{"formula": "the gas-phase dissociative electron attachment e⁻ + C3H6 → allyl + H⁻", "case": "parent molecule: propene, allyl: allyl radical", "xc": "B2GP-PLYP-D3(BJ)//ωB97X-D3(BJ)", "remark": "not checked against measurements", "E_th (thermochemical, 0 K) [eV]": 3.14}
{"formula": "gas-phase ion-pair formation e⁻ + Co(CO)2(NO)(OH2) → Co(CO)(NO)(OH2)⁻ (as loosely held pieces) + CO⁺ + e⁻", "xc": "PBE0-D3(BJ)//ωB97X-D3(BJ)", "remark": "not checked against measurements", "E_th (thermochemical, 0 K) [eV]": 14.05}
{"formula": "electron-impact ion-pair formation from gas-phase CH3 giving CH2⁺ and H⁻", "xc": "ωB97M-V//ωB97X-D3(BJ)", "remark": "not checked against measurements", "E_th (thermochemical, 0 K) [eV]": 14.22}
{"formula": "gas-phase dissociative ionization e⁻ + AsMe2Ph → AsMe2⁺ + Ph + 2 e⁻", "xc": "r2SCAN-D4//ωB97X-D3(BJ)", "remark": "not checked against measurements", "E_th (thermochemical, 0 K) [eV]": 10.91}
{"formula": "gas-phase DEA reaction PbBr2 + e⁻ → PbBr + Br⁻", "xc": "PBE0-D3(BJ)//ωB97X-D3(BJ)", "remark": "not checked against measurements", "E_th (thermochemical, 0 K) [eV]": -0.33}
{"formula": "gas-phase DEA reaction PH2(OH) + e⁻ → PH(OH) + H⁻", "xc": "PBE0-D3(BJ)//ωB97X-D3(BJ)", "remark": "not checked against measurements", "E_th (thermochemical, 0 K) [eV]": 2.52}
{"formula": "the gas-phase dissociative electron attachment e⁻ + TaF5(thf) → TaF5⁻ + THF", "case": "thf: tetrahydrofuran", "xc": "r2SCAN-D4//ωB97X-D3(BJ)", "remark": "not checked against measurements", "E_th (thermochemical, 0 K) [eV]": 0.22}
{"formula": "the gas-phase dissociative ionization e⁻ + SiCl3(OSiH3) → SiCl2(OSiH3) + Cl⁺ + 2 e⁻", "xc": "B2GP-PLYP-D3(BJ)//ωB97X-D3(BJ)", "remark": "not checked against measurements", "E_th (thermochemical, 0 K) [eV]": 17.63}
{"formula": "gas-phase dissociative electron attachment e⁻ + GaMe(OAc) → Ga(OAc) + CH3⁻", "xc": "ωB97M-V//ωB97X-D3(BJ)", "remark": "not checked against measurements", "E_th (thermochemical, 0 K) [eV]": 0.96}
{"formula": "gas-phase dissociative electron attachment e⁻ + MoCl3(NCMe)2 → MoCl2(NCMe)2⁻ + Cl", "case": "NCMe: acetonitrile", "xc": "r2SCAN-D4//ωB97X-D3(BJ)", "remark": "not checked against measurements; a ground state's spin is unsure", "E_th (thermochemical, 0 K) [eV]": 2.84}
{"formula": "the gas-phase ion-pair formation e⁻ + W(CO)(NH3) → W(NH3)⁻ (as loosely held pieces) + CO⁺ + e⁻", "xc": "CCSD(T)//ωB97X-D3(BJ)", "remark": "not checked against measurements", "E_th (thermochemical, 0 K) [eV]": 15.13}
{"formula": "the gas-phase dissociative electron attachment e⁻ + SiF(OH)2 → SiF(OH)⁻ + OH", "xc": "CCSD(T)//ωB97X-D3(BJ)", "remark": "not checked against measurements", "E_th (thermochemical, 0 K) [eV]": 3.47}
{"formula": "gas-phase dissociative attachment (e + Mo(CO)3(PH3) → CO + Mo(CO)2(PH3)⁻)", "xc": "r2SCAN-D4//ωB97X-D3(BJ)", "remark": "not checked against measurements", "E_th (thermochemical, 0 K) [eV]": 1.09}
{"formula": "dissociative electron ionisation of an isolated RuOCl4 molecule into RuCl4⁺, atomic oxygen and 2 outgoing electrons", "xc": "B2GP-PLYP-D3(BJ)//ωB97X-D3(BJ)", "remark": "not checked against measurements", "E_th (thermochemical, 0 K) [eV]": 13.19}
{"formula": "process ReOF4(g) + e⁻ → ReF4(g) + O⁺(g) + 2e⁻", "xc": "B2GP-PLYP-D3(BJ)//ωB97X-D3(BJ)", "remark": "not checked against measurements", "E_th (thermochemical, 0 K) [eV]": 20.16}
{"formula": "the gas-phase dissociative ionization e⁻ + Ag(OH) → Ag + OH⁺ + 2 e⁻", "xc": "B2GP-PLYP-D3(BJ)//ωB97X-D3(BJ)", "remark": "not checked against measurements", "E_th (thermochemical, 0 K) [eV]": 15.23}
{"formula": "reaction SnOF2(g) + e⁻ → SnF2⁻(g) + O(g)", "xc": "ωB97M-V//ωB97X-D3(BJ)", "remark": "not checked against measurements", "E_th (thermochemical, 0 K) [eV]": 0.74}
{"formula": "gas-phase dissociative ionization e⁻ + Hguan → (CH3)2NC(NH)NCH(CH3)2 + iPr⁺ + 2 e⁻", "case": "parent molecule: N,N'-diisopropyl-N'',N''-dimethylguanidine", "xc": "ωB97M-V//ωB97X-D3(BJ)", "E_th (thermochemical, 0 K) [eV]": 10.57}
{"formula": "the gas-phase dissociative ionization e⁻ + InF(NH2) → In(NH2) + F⁺ + 2 e⁻", "xc": "PBE0-D3(BJ)//ωB97X-D3(BJ)", "remark": "not checked against measurements", "E_th (thermochemical, 0 K) [eV]": 20.54}
{"formula": "the gas-phase dissociative ionization e⁻ + Si(nPr)Cl3 → SiCl3⁺ + nPr + 2 e⁻", "xc": "B2GP-PLYP-D3(BJ)//ωB97X-D3(BJ)", "remark": "not checked against measurements", "E_th (thermochemical, 0 K) [eV]": 11.67}
{"formula": "dissociative electron ionisation of an isolated SiFClBr molecule into SiFBr⁺, atomic chlorine and 2 outgoing electrons", "xc": "B2GP-PLYP-D3(BJ)//ωB97X-D3(BJ)", "remark": "not checked against measurements", "E_th (thermochemical, 0 K) [eV]": 12.52}
{"formula": "reaction WSF3(g) + e⁻ → WSF2⁻(g) + F(g)", "xc": "ωB97M-V//ωB97X-D3(BJ)", "remark": "not checked against measurements", "E_th (thermochemical, 0 K) [eV]": 3.12}
{"formula": "electron-impact ion-pair formation from gas-phase AlCl(SH) giving Al(SH)⁺ and Cl⁻", "xc": "CCSD(T)//ωB97X-D3(BJ)", "remark": "not checked against measurements", "E_th (thermochemical, 0 K) [eV]": 8.34}
{"formula": "electron-impact ion-pair formation from gas-phase RuCl2Br giving RuCl2⁺ and Br⁻", "xc": "CCSD(T)//ωB97X-D3(BJ)", "remark": "not checked against measurements", "E_th (thermochemical, 0 K) [eV]": 8.40}